DFT results

Calculations on Ca/1H-MoSe$_2$ monolayer with one upper-face Se monovacancy (one Ca atom, no substrate) with RPBE on r2SCAN+rVV10 geometries (remark: the same calculation in r2SCAN+rVV10 missed its lab check) yield an energy relative to an adatom on the pristine sheet (at its deepest site) of -2.41 eV and an energy relative to an adatom on the pristine sheet (at the transition state for passing through) of 3.17 eV.